Simulation summary

With DFT-HSE06, we obtain for CaFHO (space group R3m, No. 160) (+1.6% biaxial strain in (0001), no Poisson relaxation) (remark: without LO-TO splitting) a maximum zone-center phonon frequency (no LO-TO splitting) of 3733 1/cm.